DFT results

monoclinic MoTi2GeSi5 (space group No. 5) was studied in HSE, where its DOS near EF (about ±0.2 eV) equals 0.224 states/eV per atom. orthorhombic ZnPbSe2 (space group No. 31) (on the lattice of HgZnSe2) was studied in GW (G0W0 from r2SCAN) (remark: doubtful: a control may not isolate what it is meant to, or may not be quite as described), where its calculated direct gap Eg,dir equals 1.512 eV. tetragonal HfTe (space group No. 109) was studied in rev-vdW-DF2, where its V/N equals 23.8 Å^3/atom. rhombohedral GaAuCaSr (space group No. 160) was studied in r2SCAN+rVV10, where its V/N equals 32.0 Å^3/atom.